First-principles data

Task: estimate the r2SCAN+rVV10 result for the etch step (*Ge)GeI3 + I(g) → *Ge• + GeI4(g) (I• breaking the last Ge-Ge back bond) on Ge(111), with one H on each top Ge atom (1.25 nm² cell) (remark: not checked against measurements; its electronic state is in doubt; other bonds change too).
Answer: energy change on desorption of the gaseous product 0.43 eV

Q: What does HSE06-D3(BJ)//r2SCAN+rVV10 give for the etch step (*N)(*O)2Si(NH2) + HF(g) + NH3(g) → (*N)(*O)SiF(NH2) + *OH + NH3(g) (HF breaking the Si-O back bond, with NH3 as the proton's relay) on amorphous Si2N2O with 1.7 × 10¹⁴ NH2/cm², 3.4 × 10¹⁴ OH/cm² and 3.4 × 10¹⁴ NH/cm² (at the Si atom initially bonded to two O (1.63, 1.64 Å) and two N (1.71, 1.72 Å), 1.63 Å bond cleaved, 1.18 nm² surface cell) (remark: not checked against measurements; a better way to the gas may need less; its edge-sharing tetrahedra may be unusually reactive; one patch of a glass that a learned potential made; one site of one small amorphous model; the surface is metastable, as it has a lower form)?
A: The E_des of the gaseous product is 0.86 eV.

Task: estimate the r2SCAN+rVV10 result for the etch step *RuO3 + *Cl → RuO3Cl(g) (the Ru is an adatom, and takes Cl from the terrace) on Ru(10-10) with 1.1 Cl per nm² on its terrace (0.92 nm² cell) (remark: not checked against measurements; its electronic state is in doubt; r2SCAN+rVV10's magnetism here may be an artefact; the open-shell product is less sure).
Answer: energy change on desorption of the gaseous product 8.21 eV

Q: What does HSE06-D3(BJ)//r2SCAN+rVV10 give for the etch step *PH2 + *PH → *P + PH3(g) (PH3 forming from PH2 and a neighbouring PH; once the site has reacted with 3 HF) on clean InP(110) (1.47 nm² surface cell) (remark: not checked against measurements; a better way to the gas may need less; the reference surface relaxed to a lower form)?
A: The energy change on desorption of the gaseous product is 1.35 eV.

Task: estimate the r2SCAN+rVV10 result for the etch step (*O)3SiH + HF(g) + H2O(g) → (*O)2SiHF + *OH + H2O(g) (HF breaking the Si-O back bond, with H2O as the proton's relay) on α-SiO2 (cristobalite) (101) with 4.9 surface Si-H per nm² (1.63 nm² surface cell) (remark: not checked against measurements; a better way to the gas may need less).
Answer: E_des of the gaseous product 0.55 eV

Task: estimate the r2SCAN+rVV10 result for the etch step (*Si)(*SiH)2SiH + Br(g) → (*Si)(*SiH)2Si• + HBr(g) (Br• taking H) on Si(110), with one H on each top Si atom (1.25 nm² cell) (remark: not checked against measurements).
Answer: E_des of the gaseous product 0.31 eV

Q: What does r2SCAN+rVV10 give for the reaction O-Zr(NEt2)3* + H2O → O-Zr(NEt2)2(OH)* + HNEt2 (co-reactant's ligand exchange; following O-H* + Zr(NEt2)4 → O-Zr(NEt2)3* + HNEt2; the grafted Zr is bonded to two O of the surface) on hydroxylated monoclinic ZrO2(-111), with 4.5 bridging OH per nm² (1.33 nm² cell) (remark: not checked against measurements; includes a rearrangement after desorption; other bonds change too)?
A: The energy required to desorb the gaseous product is -0.06 eV.

Q: What does RPBE//r2SCAN+rVV10 give for the etch step (*N)2(*NH)SiH + HF(g) + NH3(g) → (*N)(*NH)SiHF + *NH + NH3(g) (HF breaking the Si-N back bond (to *N), with NH3 as the proton's relay) on (0001) β-Si3N4 bearing 6.0 Si-H bonds and 6.0 NH groups per nm² (1.50 nm² surface cell) (remark: not checked against measurements; a better way to the gas may need less)?
A: The E_des of the gaseous product is 0.07 eV.

Task: estimate the RPBE//r2SCAN+rVV10 result for the etch step *RuF4 + *F → RuF5(g) (the Ru is an adatom, and takes F from the terrace) on RuAl(110) with 9.0 F per nm² on its terrace (1.00 nm² cell) (remark: not checked against measurements; its electronic state is in doubt; other bonds change too; r2SCAN+rVV10's magnetism here may be an artefact; the open-shell product is less sure).
Answer: energy to desorb the gaseous product from its lowest-energy adsorbed form found 1.80 eV

Q: What does rev-vdW-DF2//r2SCAN+rVV10 give for the etch step *WBr4 + *Br → WBr5(g) (the W is an adatom, and takes Br from the terrace) on Br-covered W(110) (0.9 Br atoms per nm² on the terrace) (1.13 nm² surface cell) (remark: not checked against measurements; its electronic state is in doubt; the open-shell product is less sure)?
A: The energy to desorb the gaseous product from its lowest-energy adsorbed form found is 6.09 eV.

Q: What does r2SCAN+rVV10 give for the etch step *Al + *OH + HF(g) → *Al-F + H2O(g) (HF turning OH into H2O) on hydroxylated (1-102) surface of α-Al2O3, with terminal and bridging OH at 4.1 and 4.1 nm⁻² respectively (1.22 nm² surface cell) (remark: not checked against measurements; a better way to the gas may need less)?
A: The E_des of the gaseous product is 1.85 eV.

Task: estimate the ωB97M-V//r2SCAN+rVV10 result for the reaction O-H* + O-Y(C5H5)2* → (O)2Y(C5H5)* + CpH (later ligand exchange; following O-H* + YCp3 → O-Y(C5H5)2* + CpH; the grafted Y is bonded to one O and one OH of the surface) on bixbyite Y2O3(111) with a bridging hydroxyl coverage of 3.1 OH/nm² (1.94 nm² surface cell) (remark: not checked against measurements; includes a rearrangement after desorption).
Answer: ΔE_des of the gaseous product -0.15 eV

Q: What does rev-vdW-DF2//r2SCAN+rVV10 give for the etch step *OH + *OH → *O + H2O(g) (H2O forming from OH and a neighbouring OH; once the site has reacted with 2 HCl) on clean RuO2(110) (1.18 nm² surface cell) (remark: not checked against measurements; a better way to the gas may need less; its electronic state is in doubt; r2SCAN+rVV10's magnetism here may be an artefact)?
A: The energy change on desorption of the gaseous product is 1.89 eV.

Task: estimate the rev-vdW-DF2//r2SCAN+rVV10 result for the etch step *OH + *OH → *O + H2O(g) (H2O forming from OH and a neighbouring OH; once the site has reacted with 2 HBr) on clean (101) face of anatase-phase TiO2 (1.16 nm² surface cell) (remark: not checked against measurements; includes a rearrangement after desorption).
Answer: E_des of the gaseous product 0.67 eV

Q: What does rev-vdW-DF2//r2SCAN+rVV10 give for the reaction In(CH3)2* + H* → InCH3* + CH4(g) (elimination from an adsorbed fragment; the group's CH3 leaves with the other site's H) at two bonded surface atoms (In-H and N-In(CH3)2) on otherwise adsorbate-free InN(10-10) surface (1.61 nm² surface cell) (remark: not checked against measurements; the surface rearranged as it relaxed)?
A: The ΔE_des of the gaseous product is 0.19 eV.

Task: estimate the rev-vdW-DF2//r2SCAN+rVV10 result for the reaction O-H* + Hf(NMe2)4 → O-Hf(NMe2)3* + HNMe2 (first ligand exchange) on hydroxylated wurtzite ZnO(10-10), with 3.0 terminal OH, 3.0 bridging OH and 3.0 H2O per nm² (1.34 nm² cell) (remark: not checked against measurements; includes a rearrangement after desorption).
Answer: ΔE_des of the gaseous product -0.01 eV